Calculated properties

When orthorhombic Zr3Pd3GeSi2 (Imm2) is calculated with DFT (r2SCAN) (remark: doubtful), the electron effective mass is 0.72 m₀.
We ran PET-OMAD-S (machine-learned potential) on neutral interstitial Te in monoclinic Hg2Zn3Te5 (Cm) (supercell size: 30 atoms, reference: pure elements) and found that its energy of formation is 1.74 eV.
We ran HISS on a two-dimensional crystal of trigonal Li2ReBr6 (P-31m) (1 layer thick) (remark: not the ground state) and found that its electron affinity χ is 4.43 eV.
We ran hybrid DFT (HSE06) on a neutral Te-on-Sb antisite in Ba4SbTe2Br (I4/mmm) (40-atom cell) and found that its calculated widest DOS gap near the Fermi level EF is 1.291 eV and its calculated energy separation between the highest filled and lowest empty states is 0.000 eV.